Calculated properties

With DFT (r2SCAN), we obtain for Sc2Pd3Ga2 in C2/m a maximum ρλ over the transport axes of 17.6 ×10⁻¹⁶ Ω m².